First-principles data

compound	symmetry	case	functional	remark	result
baddeleyite-type HfO2	-	complex of a Si-on-Hf substitution and a Mg-on-Hf substitution, charge -1, spin 1/2, about C1 symmetry, nucleus: Hf with 7 O at 2.00 to 2.26 Å, 2.2 Å from the atom with the most spin	DD-PBE0 on HSE06 geometries	this charge is never the stable one	∫(ρ↑ − ρ↓) dV over the atom's Voronoi cell -0.015 electrons
3C-CSi	-	Mo-on-Si substitution, 3C polytype, charge 0, spin 1, about Td symmetry, nucleus: Si with 4 C at 1.87 to 1.89 Å, 3.12 Å from the atom with the most spin, mean of 12 alike	DD-PBE0 on HSE06 geometries	-	∫(ρ↑ − ρ↓) dV over the atom's Voronoi cell 0.019 electrons
Si	-	complex of an interstitial F atom and a substitutional S dopant, charge 0, spin 1/2, about Cs symmetry, nucleus: Si with 1 F at 1.62 Å and 3 Si at 2.32 to 2.33 Å, 4.42 Å from the atom with the most spin	PBEsol on HSE06 geometries	probably depends on the cell's size; sensitive to the k-mesh	∫(ρ↑ − ρ↓) dV over the atom's Voronoi cell 0.022 electrons
HfZrO4	Pc	Ag on Hf's site, polar orthorhombic phase, Hf and Zr in alternate (001) planes, charge 0, spin 1/2, about C1 symmetry, nucleus: Hf with 8 O at 2.04 to 2.69 Å, 2.69 Å from the atom with the most spin	HSE	-	∫(ρ↑ − ρ↓) dV over the atom's Voronoi cell -0.009 electrons; PAW-sphere p spin population of the atom -0.001 electrons; d-orbital spin population in the atom's PAW sphere -0.008 electrons